Simulation summary

monoclinic Ba3Cl3Mg2P3Sr (Cm) | DFT-PBE (remark: doubtful: it includes the strain energy of another functional's geometry) | alloy formation enthalpy from the C2/m parent compounds Ba4Mg2P3Cl3 and Sr4Mg2P3Cl3: -5.551 meV atom⁻¹